Calculated properties

Within PET-OMat-S (machine-learned potential), Rb2HgGeSe4 [I-42m] (-1.5% biaxial strain in the (100) plane) is found to have an energy relative to the unstrained cell of 2.066 meV/atom and a mean in-plane stress, positive in tension of -0.719 GPa.